Simulation summary

| Formula | Symmetry | Case | Functional | Remark | E_f [eV] |
|---|---|---|---|---|---|
| Pt2SSe2Te | P3m1 | neutral Pt vacancy (next to 6 Se), 24-atom cell, from the pure elements | PET-OMat-S (machine-learned potential) | doubtful: it includes the strain energy of another functional's geometry | 2.6 |
| molybdenite (MoS₂) | P6₃/mmc | neutral S antisite on the Mo site, 24-atom supercell at +1% equibiaxial strain parallel to (0001), S-rich growth conditions | r²SCAN+rVV10 | doubtful: it includes the strain energy of another functional's geometry | 3.1 |
| Zn₃InAlO₆ | R3m | neutral vacancy on the O sublattice (site 3 of 6), 33-atom cell, chemical potentials of the pure elements | r²SCAN | - | 4.8 |
| HfTaAlC | P3̄m1 | neutral Ta antisite on the Al site, 32-atom cell, chemical potentials of the pure elements | r²SCAN | doubtful | 1.5 |